Computed values

r²SCAN+SOC gives the (110) surface of YMg₂Sr (P4/mmm, tetragonal) (8.4 Å slab) a workfunction of 3.14 eV.
r²SCAN+SOC gives the (110) surface of In₂RhIr (Fm3̄m, cubic) (11.3 Å slab) a workfunction of 4.77 eV.
HSE06 predicts that the (010) surface of CoCu3 (C2/m) (4.9 Å film) has a workfunction of 4.24 eV.
PBEsol gives a thin (100)-oriented layer of PdRhLaP₂ (slab thickness of about 8 Å, indexed in the ordered cell, La atoms nearest the surface replaced with Y) a workfunction of 4.42 eV.